[DFT-r2SCAN] amorphous InGaZnO4 of low density (4.75 g/cm³), O atom (bonded to 1 Ga and 3 Zn; 2.85 Å from the defect) at interstitial H (charge -1; as H on metal; nearest metals Zn at 1.6 Å, In at 2.5 Å, Zn at 2.7 Å, Zn at 3.0 Å and In at 3.1 Å) (remark: not checked against measurements; a learned potential made the glass; usually not the lowest form at this charge; includes a lasting rearrangement of the glass; without the cell's charged background, about 0.2 eV higher per unit of positive charge; with the core hole its sign may differ): initial-state O 1s binding-energy shift (relative to its element's mean in the defect-free film) = 0.38 eV, initial-state O 1s binding-energy shift (relative to the same atom without the defect) = 0.08 eV